DFT results

According to PET-OMat-S (machine-learned potential), orthorhombic Mg3STe2 (Imm2) (remark: without LO-TO splitting) has a top zone-centre optical mode of 316 cm⁻¹.